First-principles data

Crystal & Space group & Case & Method & Remark & Surface energy σ [J/m^2] \\
\hline
HgZnTe$_{2}$(100) & Pmn2$_{1}$ & d$_{slab}$ = 4.4 Å & DFT (LDA) & doubtful: it includes the strain energy of another functional's geometry & 0.27 \\
WMoCr(100) & P4/nmm & d$_{slab}$ = 7.6 Å & DFT-PBEsol & - & 3.69 \\
ZrCoPt$_{2}$(100) & I4/mmm & d$_{slab}$ = 3.9 Å & AM05 & doubtful: it includes the strain energy of another functional's geometry & 2.62 \\
BaSrCl$_{4}$(11$\bar{2}$0) & R$\bar{3}$m & d$_{slab}$ = 10.0 Å & DFT-r2SCAN & - & 0.29 \\
Cs$_{2}$SrMnBr$_{6}$(10$\bar{1}$0) & P$\bar{3}$m1 & d$_{slab}$ = 13.3 Å & HISS & doubtful: it includes the strain energy of another functional's geometry & 0.06 \\
BaYPt2P2 & P-3m1 & (11-20) surface, 10.3 Å film & MACE-MPA-0 (machine-learned potential) & - & 1.02 \\
VMoP$_{2}$(10$\bar{1}$0) & P$\bar{3}$m1 & d$_{slab}$ = 5.4 Å & PET-MAD-S 1.6 (machine-learned potential) & - & 1.62 \\
La$_{3}$Pt$_{3}$Ge(010) & P$\bar{1}$ & d$_{slab}$ = 10.9 Å & MACE-MPA-0 (machine-learned potential) & doubtful & 0.64 \\
MgZr$_{2}$Ti(110) & P4/mmm & d$_{slab}$ = 4.3 Å & DFT-PBEsol & - & 1.51 \\
La$_{5}$PSb$_{4}$(110) & I4/mmm & d$_{slab}$ = 12.7 Å & vdW-DF2 & doubtful: it includes the strain energy of another functional's geometry & 0.48 \\
In$_{2}$Al$_{2}$N$_{3}$P(11$\bar{2}$0) & P3m1 & d$_{slab}$ = 8.5 Å & DFT-r2SCAN & - & 0.38 \\
MgHg4STe4 & I-4m2 & (100) surface, 4.5 Å film & DFT-PBEsol & - & 0.17 \\